Within HSE06-D3(BJ)//r2SCAN+rVV10, the reaction Al(NH3)* + 3 F* → Al vacancy + AlF3(NH3)(g) at a top Al atom (originally bonded to 2 O and 2 F) on non-crystalline Al2O3 with 7.2 F atoms per square nanometre (1.11 nm² supercell) (remark: not checked against measurements; a state may be metastable; one patch of a glass that a learned potential made; the surface is metastable, as it has a lower form) is found to have an energy change on desorption of the etch product of 2.64 eV.
Within r2SCAN+rVV10, the reaction O-H* + HfCl4 → O-HfCl3* + HCl at a full inhibitor layer of butanethiol (bound by BuSH + OH* → C4H9S* + H2O; 5.2 per nm²), less one molecule per cell, on amorphous InGaZnO4 with 6.9 OH per nm² (1.16 nm² cell) (remark: not checked against measurements; one patch of a glass that a learned potential made; the separated products may be too high; the slab has a lower form) is found to have an energy of the separated products relative to the separated reactants of -0.30 eV.
the gas-phase reaction Ga(triaz) → Ga + triaz (triaz: 1,3-diisopropyltriazenido) was studied in a collision-limit estimate on CCSD(T)//PBE0-D3(BJ) (remark: not checked against measurements; the program warned about an electronic state), where its log10 of the upper limit to the high-pressure-limit rate constant (s⁻¹) at 200 °C equals -23.5, its log10 of the upper limit to the high-pressure-limit rate constant (s⁻¹) at 300 °C equals -16.4 and its log10 of the upper limit to the high-pressure-limit rate constant (s⁻¹) at 400 °C equals -11.4.
Within RPBE//rev-vdW-DF2, the N-transfer step from adsorbed CH3C(N)N to the Co(0001) surface, CH3C(N)N* → CH3CN* + N* (remark: the program warned about an electronic state) is found to have a forward activation barrier from the adsorbed reactant of 0.84 eV.